Calculated properties

We ran r²SCAN on Zr on Hf's site next to Zr on Hf's site in monoclinic HfO2 (space group P21/c) (charge 0) (remark: such values missed their lab check) and found that its initial-state O 1s binding-energy shift from the perfect crystal (mean over 2 atoms 1.3 Å from the defect's centre) is 0.04 eV, its initial-state O 1s binding-energy shift from the perfect crystal (mean over 2 atoms 2.8 Å from the defect's centre) is 0.02 eV, its initial-state O 1s binding-energy shift from the perfect crystal (mean over 2 atoms 2.9 Å from the defect's centre) is 0.02 eV, its initial-state O 1s binding-energy shift from the perfect crystal (mean over 2 atoms 3.1 Å from the defect's centre) is -0.01 eV, its initial-state O 1s binding-energy shift from the perfect crystal (mean over 2 atoms 3.3 Å from the defect's centre) is 0.04 eV and its initial-state O 1s binding-energy shift from the perfect crystal (mean over 2 atoms 3.9 Å from the defect's centre) is 0.02 eV.
When the magnesium-carbon pair (Mg_Zr–C_O) in baddeleyite (ZrO2) (net charge -2, at the O lattice position having 3 Zr atoms 2.05 to 2.16 Å away) is calculated with r²SCAN (remark: such values missed their lab check), the initial-state O 1s binding-energy shift from the perfect crystal (one atom 3.3 Å from the defect's centre, the lower in value of 2 sorts there) is -0.42 eV, the initial-state O 1s binding-energy shift from the perfect crystal (one atom 3.3 Å from the defect's centre, the higher in value of 2 sorts there) is -0.32 eV, the initial-state O 1s binding-energy shift from the perfect crystal (one atom 3.5 Å from the defect's centre) is -0.33 eV and the initial-state O 1s binding-energy shift from the perfect crystal (mean over 2 atoms 3.8 Å from the defect's centre) is -0.69 eV.